Simulation summary

rev-vdW-DF2 run on reaction Cu(P(CH3)3)(Cp)* → Cu(P(CH3)3)* + (Cp)* on Al/Cu-terminated θ-CuAl2(101) (remark: the saddle has no imaginary mode on a rigid slab) finished: dTS(Cu-C), breaking bond = 2.54 Å, transition-state net Bader charge of the adsorbate = -0.72 e, ZPVE correction to the forward barrier height = 0.00 eV